Calculations on fergusonite LaNbO₄ with GGA-PBEsol (remark: doubtful: the cell's symmetry or starting geometry may have kept it from a lower structure) yield a mean distance from the La site to its 8 nearest neighbours of 2.485 Å.
With HSE, we obtain for monoclinic ordered LaTa₀.₅Nb₀.₅N₂O in Pm, #6 a mean distance from the La site to its 8 nearest neighbours of 2.698 Å.